Simulation summary

With rev-vdW-DF2//r2SCAN+rVV10, we obtain for the NiAl(110) surface carrying 13.0 adsorbed oxygen atoms per nm², with no adsorbates beforehand (periodic surface cell, 0.92 nm² in area) (remark: a rebuilt layer, which a real surface needn't reach; r2SCAN+rVV10 missed its lab check on level shifts; r2SCAN+rVV10's magnetism here may be an artefact) a work function Φ of 5.46 eV and a Δφ vs. the unmodified surface of 0.58 eV.
Calculations on an adlayer of TaCp on Si-terminated TaSi2(10-12) (slab area 1.53 × 10⁻¹⁴ cm² per cell) with rev-vdW-DF2 yield a work function Φ at 0.7 nm⁻² of 4.32 eV, an average QTAIM (Bader) charge per adsorbate at 0.7 nm⁻² of 0.73 e, a work function Φ at 1.3 nm⁻² of 4.01 eV and an average QTAIM (Bader) charge per adsorbate at 1.3 nm⁻² of 0.67 e.